Formula, Space group, Case, Method, Remark, Result
In2Ca2SrGe, "Cmcm, No. 63", "crystal structure from r²SCAN, cell edges a, b, c in order of increasing length", LAK + Boltzmann transport with a constant mean free path, the same calculation in r2SCAN missed its lab check; so anisotropic that a polycrystal's value can lie far from the mean, n_H(295 K) from the magnitude of the mean Hall coefficient 0.420 ×10²² cm⁻³; Hall mobility per nm of mean free path at 295 K 4.38 cm²/Vs
"rhodium interstitial in hydrogenated silicon nitride glass (SiN:H), 20 at.% hydrogen", -, "q = +2, E_F = E_g/2 above the VBM, average of the lowest-energy sites of all cells", HSE06 on r2SCAN geometries, not checked against measurements; the glass is a bond-switching model; the glass settled further in some cells; the guest binds to a flaw of the glass in some cells, solution energy with a gas-phase Rh atom as reference -1.29 eV
amorphous phase of In-Ga-Zn-O with 2:1:1 cation stoichiometry, -, "Ga atom (with a share of the trapped electrons; neighbours O at 1.81, 1.85 and 1.93 Å; nearest metal In at 2.67 Å; 1.91 Å from the defect) at an O vacancy (charge 0; the missing O was bonded to 3 In and 1 Ga; nearest metals In at 1.8 Å, Ga at 1.9 Å, In at 2.6 Å, In at 3.4 Å and In at 3.6 Å)", LAK ΔSCF on r2SCAN geometries, not checked against measurements; a learned potential made the glass, "Ga 2p chemical shift in binding energy, referenced to the average of all Ga sites in the defect-free film -0.65 eV"
"substrate-free HfO2 film with a thickness of 8 cation layers, cut parallel to the (011) plane of the polar Pca21 crystal", -, "clean slab at +1.5% equibiaxial strain, polar axis along [001]", r2SCAN+rVV10, not checked against measurements; it may have no barrier to the lower form; only metastable, "fraction of the bulk polar displacement present at the slab centre, along the bulk polar direction 50 %; in-plane polar displacement of cations relative to anions at the film centre (magnitude) 0.145 Å; u_cation − u_anion at the slab center, projected on the normal pointing to the positive face 0.048 Å"
AlH(CH3)2F* on Al-terminated Al3Ti(110), -, -, RPBE//rev-vdW-DF2, the same calculation in rev-vdW-DF2 missed its lab check, formation energy w.r.t. Al(s) + CH4(g) + HF(g) + H2(g) -0.76 eV
gas-phase reaction AsH2Et → AsH2 + Et, -, -, a collision-limit estimate on ωB97M(2)//PBE0-D3(BJ), not checked against measurements, "upper-bound log10 k(p→∞) at 200 °C, with k in s⁻¹ -9.6; upper-bound log10 k(p→∞) at 300 °C, with k in s⁻¹ -4.6; upper-bound log10 k(p→∞) at 400 °C, with k in s⁻¹ -1.1"
TiO2 in the brookite structure with substitution of 1 Ge for Ti per 8 f.u., -, "P1, fully optimized at zero pressure", HSE06 on r2SCAN+rVV10 geometries, not checked against measurements; the brookite cell's phonons weren't tested, calculated band gap E_g 3.97 eV
bare RuAl (110) substrate, -, "surface Ru atom (bonded to H, 6 Al and 4 Ru, and to Ge of the adsorbate; 0.1 Å above the adsorbate-free surface's top heavy atom; one of 2 alike) beside reacted GeH4 (split into GeH2 (on Ru) and 2 × H (on Ru)), θ = 1.00 nm⁻²", PBEsol ΔSCF on r2SCAN+rVV10 geometries, "its lab check passed, but had no case like this; its calibration, in a metal, may not carry over; other products may be lower", "Ru 3d5/2 binding energy (referenced to the Fermi level, calibrated to one measured line) 278.88 eV"
an O vacancy with added H near the interface of amorphous Al2O3 on amorphous InGa3Zn2O8, -, 0.8 Å into the amorphous InGa3Zn2O8 from interface 2, r²SCAN, one site in one model; shallow levels aren't counted; the passivant doesn't stay bonded at the defect; includes a wider rearrangement of the stack, stable defect charge from VBM to CBM of amorphous InGa3Zn2O8 3 e
"reaction in water in which HF, acting with H3PO4, cleaves the Si–O bond of a Si(OH)3-OSi(OH)3 cluster used to model SiO2", -, "associative mechanism, 3 additional explicit waters, preformed etchant complex at 1 mol/L", LC-ωPBE-D3(BJ)/SMD//B3LYP-D4, "this method missed its lab check; in ωB97M-V/SMD it lies below a neighboring minimum, so is no barrier from that side", "G_rel of the 2nd TS (H transfer, 25 °C, reference: reactants at infinite separation) 32.6 kJ/mol"
monoclinic CoSb2, "P21/c, No. 14", r2SCAN-optimized geometry with lattice parameters b < a < c, r2SCAN + spin-orbit coupling + Boltzmann transport with a constant mean free path, "the same calculation in r2SCAN missed its lab check; its Fermi surface is small, so slight doping could change this greatly; a component's sign depends on the scattering that is assumed", "orientation-averaged normal Hall coefficient at 295 K (low field, negative for n-type conduction) 64.7 ×10⁻¹⁰ m³/C"
bixbyite In2O3, "Ia-3, No. 206", "(H_i + O_i) complex, minimum-energy configuration at every charge state", HSE06, not checked against measurements, "(1+/1-) transition level above the valence band 1.90 eV; pressure dependence of the (+1/-1) level above E_V, d(E_T − E_V)/dP 1 meV/GPa; pressure coefficient of the (+1/-1) transition level relative to the conduction band, as depth below the CBM 36 meV/GPa"
free-standing h-BN monolayer with one N vacancy and one O atom on its surface, -, "the relaxed defect's two sides differ, and one is called the upper, where it lands from above", RPBE-D3(0) on r2SCAN+rVV10 geometries, -, M_tot (spin) 1 μ_B
RuO4 adsorbed on Ru(10-15) precovered with 8.9 O per nm², -, 1.35 nm² cell, optB88-vdW//rev-vdW-DF2, "the same calculation in rev-vdW-DF2 missed its lab check on clean surfaces; the layer rearranges into a higher form than its reference, and a lower one may exist; the search may have missed a lower arrangement of the layer", adsorption energy E_ads (negative = bound) -3.78 eV
gas-phase reaction H2O + cyclo[NHSiH2NHSiH2] → NH2SiH2NHSiH2OH, -, second reactant: a molecular model of a silazane ring of two Si; surface modeled: silicon nitride, ωB97M-V//ωB97X-D3(BJ), not checked against measurements; a structure keeps a stray imaginary mode, enthalpy barrier at 298 K with respect to the free reactants on the singlet potential energy surface 51.1 kJ/mol
diamond cubic Si, -, "(Sb_Si + Si_i) complex, charge 0, spin 1/2, about Cs symmetry, nucleus: Si with 4 Si at 2.29 to 2.44 Å, part of the defect, 3.05 Å from the atom with the most spin", DD-PBE0 on HSE06 geometries, the isotropic part lacks core polarization, ²⁹Si a_iso -6.34 MHz; anisotropic ²⁹Si hyperfine constant b (A∥ = a + 2b) -7.66 MHz
alpha-quartz SiO2, P3221, "interstitial N, charge 0, spin 1/2, about C1 symmetry, nucleus: Si with 3 O at 1.60 to 1.61 Å and 1 N at 1.74 Å, 2.41 Å from the atom with the most spin", r2SCAN on HSE06 geometries, -, net spin within the atom's Voronoi cell 0.011 electrons
an SnS-type monolayer of GeS, -, "at -2% strain along the armchair axis with the other axis held, relaxed from a polar start", r²SCAN, not checked against measurements, valence-band maximum (VBM) vs. vacuum above the slab -5.307 eV; conduction band minimum relative to the top vacuum level -3.329 eV
the aqueous equilibrium [WO(C6H4O2)(OH)2(H2O)] + C6H6O2 ⇌ [WO(C6H4O2)(C6H5O2)(OH)] + 2 H2O, -, "ligand, in any protonation state: catecholate", ωB97M-V/SMD//B3LYP-D4 with 12 explicit outer waters, "not checked against measurements, and ωB97M-V/SMD's mean absolute error on binding constants is 1.8 log units", logarithmic equilibrium constant log K at 25 °C -0.1; standard Gibbs free energy of reaction at 25 °C 0.6 kJ/mol
gas-phase dissociation guan → (CH3)2CHNCNCH(CH3)2 + NMe2, -, "parent molecule: the neutral radical of the N,N'-diisopropyl-2-dimethylamidoguanidinato ligand", ωB97M-V//ωB97X-D3(BJ), not checked against measurements, energy required to break the bond at T = 0 K 0.77 eV
amorphous HfO2 on amorphous InGaZn4O7, -, added N atom (bonded to 2 O at 1.39 to 1.47 Å and 1 Ga at 1.96 Å; 0.5 Å into the amorphous HfO2 from the interface) at an O vacancy with added NH (charge +4; 0.4 Å into the amorphous InGaZn4O7 from the interface) in a stack, HSE06, one small model of the interface; includes a wider rearrangement of the stack; atoms move off their sites; the passivant doesn't stay bonded at the defect, net charge on N from ground-state IAO population analysis -0.16 e
one Sb atom on free-standing monolayer 1H-WS2 with one W vacancy, -, where it lands, r2SCAN+rVV10, -, net atomic charge of Sb from Bader analysis 1.19 e; Hirshfeld moment on Sb 0.08 μ_B; total spin moment of the cell 3 μ_B; shortest Sb-S distance 2.42 Å
a shorted capacitor of polar (Pca21) Hf0.5Zr0.5O2 (111) between Rh(111) electrodes, -, "6 cation planes thick, ordered alloy, fcc Rh strained to fit the film, abrupt single-domain model, polarization counted from cubic fluorite", RPBE on r2SCAN+rVV10 geometries, the same calculation in r2SCAN+rVV10 missed its lab check; includes any change in the interface's bonding, change in the interfacial barrier E_C − E_F on ferroelectric switching (P away from minus toward the electrode) -0.09 eV
hexagonal La2O3, "P-3m1, No. 164", Ta_La, DD-RSH-CAM, a further charge may be stable, maximum stable charge state 2 e; q_min (lowest stable charge state) -4 e
Al(CH3)2Cl2* → Al(CH3)2Cl* + Cl* on the Al-terminated Al3Ta(110) surface, -, -, optB88-vdW//rev-vdW-DF2, this method puts whole depositions too far uphill, "reaction energy E_rxn, non-interacting separate adsorbates -0.07 eV"
underdense amorphous InGaZnO4 of density 5.53 g/cm³, -, "O atom (bonded to 1 Ga and 2 Zn; 2.93 Å from the defect) at interstitial H (charge -1; as H on metal; nearest metals Zn at 1.7 Å, In at 1.9 Å, Ga at 3.1 Å, Ga at 3.4 Å and Zn at 3.4 Å)", LAK on r2SCAN geometries, such values missed their lab check; a learned potential made the glass; usually not the lowest form at this charge, ¹⁷O quadrupolar coupling constant C_Q 4.11 MHz
atomic N adsorbed on Rh(111) precovered with 6.0 NH per nm², -, 1.01 nm² cell, RPBE//rev-vdW-DF2, "the same calculation in rev-vdW-DF2 missed its lab check on clean surfaces; the layer rearranges into a higher form than its reference, and a lower one may exist", formation energy with NH3(g) and H2(g) as reference states 1.35 eV; ΔE_ads relative to the clean surface (positive = weaker adsorption) 0.58 eV
clean GaN(000-1) surface with gallium adatoms in a (2×2) arrangement, -, "reaction CH4(g) → CH3* + H* (dissociative adsorption; CH3 goes to the Ga adatom and H to the N rest atom) at an adatom and the nearest rest atom (bare Ga and bare N), cell cross-section 1.05 nm² parallel to the surface", HSE06-D3(BJ)//r2SCAN+rVV10, not checked against measurements, "adsorption energy before reaction, E(adsorbed) − E(separated) -0.24 eV; reaction energy relative to the separated reactants -2.76 eV"
gas-phase dissociative electron attachment e⁻ + TiCl4(SMe2) → TiCl4⁻ + Me2S, -, -, B2GP-PLYP-D3(BJ)//ωB97X-D3(BJ), not checked against measurements, 0 K thermochemical threshold energy -2.04 eV
AlAs, "F-43m, No. 216", "arsenic replacing aluminum at the intrinsic stacking fault on the (111) plane, net charge 0 e", PBEsol on r2SCAN geometries, not checked against measurements, segregation energy at the site closest to the fault plane (negative = bound) -0.150 eV
a Ga dangling bond (backed by three N) with added H near the interface of Al2O3 on Al0.25Ga0.75N(0001), -, "0.8 Å into the Al0.25Ga0.75N from interface 1, the Ga face, (0001), of Al0.25Ga0.75N against Al2O3", HISS, one site in one model; a lower structure may be missing; the passivant doesn't stay bonded at the defect; the defect moves or rebonds away from this site; not checked against measurements, "binding energy of H relative to a free H atom (positive if bound), charge state +1 before and after binding 0.96 eV; energy released on binding a free H atom when E_F lies at the top of the Al0.25Ga0.75N valence band 3.72 eV"
acac_ad + NH3_ad → Hacac_ad + NH2_ad on the (111) surface of Pt, -, "Hacac: acetylacetone (enol), acac: acetylacetonate", harmonic transition-state theory on RPBE//rev-vdW-DF2, "the barrier may be too low, as DFT didn't follow the whole path", "base-10 logarithm of the per-site forward rate constant in s⁻¹ at 200 °C and unit coverages 1.0; base-10 logarithm of the per-site forward rate constant in s⁻¹ at 300 °C and unit coverages 3.0; base-10 logarithm of the per-site forward rate constant in s⁻¹ at 400 °C and unit coverages 4.3; log₁₀(k_−1/s⁻¹), reverse step, per site with θ = 1 for each reacting adsorbate, T = 300 °C 8.3"